Computed values

compound & symmetry & case & method & remark & result \\
\hline
Mn₂IrRh₂PtAl₂ & P4̄m2, no. 115 & - & r2SCAN & - & near-Fermi-level density of states (DOS, window half-width ≈ 0.2 eV) 0.161 states/eV per atom; degree of spin polarisation around EF 51.62 %; G_Hill 106.2 GPa; modulus of elasticity (Hill average) 272.4 GPa; elastic stiffness coefficient c11 363.9 GPa; elastic stiffness coefficient c12 109.2 GPa \\
Cu₂HgSnSeTe₃ & Cm, no. 8 & - & rev-vdW-DF2 & - & near-Fermi-level density of states (DOS, window half-width ≈ 0.2 eV) 0.091 states/eV per atom \\
CoPd₂Zn & P4mm, no. 99 & biaxially strained by +0.75% in the (001) plane & PBEsol & - & mean atomic volume 13 Å^3/atom \\
Al2TaNbO8 & Cm & - & SevenNet-0+D3(BJ) (machine-learned potential) & - & E_form -2.9 eV/atom \\
MnIr₂Ge & Fm3̄m, no. 225 & - & LDA (VWN) & - & net spin moment 1.2 Bohr magnetons per atom \\
Sc₄SiGeTe₂ & P2/m, no. 10 & - & AM05 & - & E_form -1.0 eV/atom \\
C₂HCl₅ & Pnma, no. 62 & under 1 GPa & r2SCAN+D3(BJ) & - & mean atomic volume 20 Å^3/atom \\
TaRuCo₂ & P4/mmm, no. 123 & - & PET-OMAD-S (machine-learned potential) & - & mean atomic volume 13 Å^3/atom \\
InBiSi₂O₇ & C2, no. 5 & - & rVV10 & doubtful: it includes the strain energy of another functional's geometry & E_form -2.3 eV/atom \\
FeCo₅Au₂N₂ & I4/mmm, no. 139 & - & PET-OMat-S (machine-learned potential) & - & mean atomic volume 11 Å^3/atom \\
PtPd₂Ni₆ & C2/m, no. 12 & - & PET-OMat-S (machine-learned potential) & - & G_Hill 70.93 GPa; modulus of elasticity (Hill average) 189.7 GPa; Poisson's ratio (Hill) 0.337; longitudinal wave velocity of the polycrystalline aggregate 5.067 km s⁻¹; vt (polycrystal) 2.511 km s⁻¹; Debye temperature from elastic constants 361.9 K \\
Ni₆Cu₂SnPb₁₁ & Pm, no. 6 & - & HSE06 & - & near-Fermi-level density of states (DOS, window half-width ≈ 0.4 eV) 0.401 states/eV per atom \\